DFT results

Crystal, Space group, Functional, Result
ScCoBi, "F-43m, cubic", r²SCAN, ⟨q_Bader⟩(Sc) 1.48 e; ⟨q_Bader⟩(Co) -0.77 e; ⟨q_Bader⟩(Bi) -0.71 e
EuCu2Sb2, "P4/nmm, tetragonal", r²SCAN, ⟨q_Bader⟩(Eu) 1.38 e; ⟨q_Bader⟩(Cu) -0.14 e; ⟨q_Bader⟩(Sb) -0.55 e
Ba2MgAg4Ga3, "P-4m2, tetragonal", r²SCAN, ⟨q_Bader⟩(Ba) 1.26 e; ⟨q_Bader⟩(Mg) 1.35 e; ⟨q_Bader⟩(Ag) -0.83 e; ⟨q_Bader⟩(Ga) -0.17 e
Ba3Fe2GaO9, "P-3m1, trigonal", r²SCAN+U, ⟨q_Bader⟩(Ba) 1.59 e; ⟨q_Bader⟩(Fe) 1.94 e; ⟨q_Bader⟩(Ga) 1.97 e; ⟨q_Bader⟩(O) -1.18 e
InCrO4, "Cmcm, orthorhombic", r²SCAN+U, ⟨q_Bader⟩(In) 2.05 e; ⟨q_Bader⟩(Cr) 2.13 e; ⟨q_Bader⟩(O) -1.04 e
Rh5IrPt6, "Immm, orthorhombic", r²SCAN, ⟨q_Bader⟩(Rh) 0.19 e; ⟨q_Bader⟩(Ir) 0.08 e; ⟨q_Bader⟩(Pt) -0.17 e
V4O7F5, "P1, triclinic", r²SCAN+U, ⟨q_Bader⟩(V) 2.36 e; ⟨q_Bader⟩(O) -0.85 e; ⟨q_Bader⟩(F) -0.69 e
C8H14ClN3O4, "P-1, triclinic", r²SCAN+rVV10, ⟨q_Bader⟩(C) 0.74 e; ⟨q_Bader⟩(H) 0.17 e; ⟨q_Bader⟩(O) -1.09 e; ⟨q_Bader⟩(N) -1.07 e; ⟨q_Bader⟩(Cl) -0.75 e
MgMnP2O7, P21/c, r²SCAN+U, ⟨q_Bader⟩(Mg) 1.78 e; ⟨q_Bader⟩(Mn) 1.62 e; ⟨q_Bader⟩(P) 3.90 e; ⟨q_Bader⟩(O) -1.60 e
CsRb2CaCl5, "Immm, orthorhombic", r²SCAN+rVV10, ⟨q_Bader⟩(Cs) 0.89 e; ⟨q_Bader⟩(Rb) 0.86 e; ⟨q_Bader⟩(Ca) 1.57 e; ⟨q_Bader⟩(Cl) -0.84 e
BaY4Si3O13, "P6_3, hexagonal", r²SCAN, ⟨q_Bader⟩(Ba) 1.59 e; ⟨q_Bader⟩(Y) 2.30 e; ⟨q_Bader⟩(Si) 3.30 e; ⟨q_Bader⟩(O) -1.59 e
Pt3Ag, Cmmm, r²SCAN, ⟨q_Bader⟩(Pt) -0.11 e; ⟨q_Bader⟩(Ag) 0.32 e
MnNbTe4, "P2/m, monoclinic", r²SCAN+rVV10, ⟨q_Bader⟩(Mn) 0.88 e; ⟨q_Bader⟩(Nb) 1.31 e; ⟨q_Bader⟩(Te) -0.55 e
Ti5Ni2Zn4, Pbam, r²SCAN, ⟨q_Bader⟩(Ti) 1.20 e; ⟨q_Bader⟩(Ni) -1.39 e; ⟨q_Bader⟩(Zn) -0.81 e
Au7In2Ga2, C2/m, r²SCAN, ⟨q_Bader⟩(Au) -0.46 e; ⟨q_Bader⟩(In) 0.86 e; ⟨q_Bader⟩(Ga) 0.74 e
Ag2RuF6, "P4/mnc, tetragonal", r²SCAN, ⟨q_Bader⟩(Ag) 0.84 e; ⟨q_Bader⟩(Ru) 2.15 e; ⟨q_Bader⟩(F) -0.64 e
Y3MgRhIr2In2, "Amm2, orthorhombic", r²SCAN, ⟨q_Bader⟩(Y) 1.68 e; ⟨q_Bader⟩(Mg) 1.45 e; ⟨q_Bader⟩(Rh) -1.88 e; ⟨q_Bader⟩(Ir) -2.28 e; ⟨q_Bader⟩(In) -0.02 e
FeRh8Pt2, "C2/m, monoclinic", r²SCAN, ⟨q_Bader⟩(Fe) 0.79 e; ⟨q_Bader⟩(Rh) -0.03 e; ⟨q_Bader⟩(Pt) -0.28 e
SrIr2Ga3, "Cmcm, orthorhombic", r²SCAN, ⟨q_Bader⟩(Sr) 1.39 e; ⟨q_Bader⟩(Ir) -1.15 e; ⟨q_Bader⟩(Ga) 0.30 e
Hf4AgZn, "P4/mmm, tetragonal", r²SCAN, ⟨q_Bader⟩(Ag) -1.19 e; ⟨q_Bader⟩(Zn) -1.16 e
SrRhCuIn, "R3m, rhombohedral", r²SCAN, ⟨q_Bader⟩(Sr) 1.38 e; ⟨q_Bader⟩(Rh) -1.12 e; ⟨q_Bader⟩(Cu) -0.34 e; ⟨q_Bader⟩(In) 0.08 e
BaCaPdAg, "R3m, rhombohedral", r²SCAN, ⟨q_Bader⟩(Ba) 1.18 e; ⟨q_Bader⟩(Ca) 1.29 e; ⟨q_Bader⟩(Pd) -1.44 e; ⟨q_Bader⟩(Ag) -1.02 e
Ba2AgPaS5, "Cmc2_1, orthorhombic", r²SCAN+rVV10, ⟨q_Bader⟩(Ag) 0.33 e; ⟨q_Bader⟩(Ba) 1.48 e; ⟨q_Bader⟩(Pa) 2.30 e; ⟨q_Bader⟩(S) -1.12 e
ZnGa2Al, "P4/mmm, tetragonal", r²SCAN, ⟨q_Bader⟩(Zn) 0.08 e; ⟨q_Bader⟩(Ga) -0.32 e; ⟨q_Bader⟩(Al) 0.56 e
La2ScVS6, "P2_1/c, monoclinic", r²SCAN, ⟨q_Bader⟩(La) 1.96 e; ⟨q_Bader⟩(Sc) 1.86 e; ⟨q_Bader⟩(V) 1.57 e; ⟨q_Bader⟩(S) -1.22 e
Sc6Sb3As2Te, "C2/m, monoclinic", r²SCAN, ⟨q_Bader⟩(Sc) 1.61 e; ⟨q_Bader⟩(Sb) -1.58 e; ⟨q_Bader⟩(As) -1.79 e; ⟨q_Bader⟩(Te) -1.34 e
LaY3Cu2, "P4/mmm, tetragonal", r²SCAN, ⟨q_Bader⟩(La) -0.23 e; ⟨q_Bader⟩(Y) 1.23 e; ⟨q_Bader⟩(Cu) -1.73 e
Ti2Ge, "Pnma, orthorhombic", r²SCAN, ⟨q_Bader⟩(Ti) 1.00 e; ⟨q_Bader⟩(Ge) -2.01 e
PdAlSi, "F-43m, cubic", r²SCAN, ⟨q_Bader⟩(Pd) -2.16 e; ⟨q_Bader⟩(Al) 2.03 e; ⟨q_Bader⟩(Si) 0.13 e
Sc8NSe4S3, "R-3m, rhombohedral", r²SCAN, ⟨q_Bader⟩(Sc) 1.61 e; ⟨q_Bader⟩(N) -2.14 e; ⟨q_Bader⟩(Se) -1.43 e; ⟨q_Bader⟩(S) -1.68 e
C16H12BrNO5S, "P-1, triclinic", r²SCAN+rVV10, ⟨q_Bader⟩(C) 0.21 e; ⟨q_Bader⟩(H) 0.10 e; ⟨q_Bader⟩(O) -1.26 e; ⟨q_Bader⟩(N) -1.33 e; ⟨q_Bader⟩(S) 3.11 e; ⟨q_Bader⟩(Br) -0.05 e
VFeB4, "P6/mmm, hexagonal", r²SCAN, ⟨q_Bader⟩(V) 1.35 e; ⟨q_Bader⟩(Fe) 0.78 e; ⟨q_Bader⟩(B) -0.53 e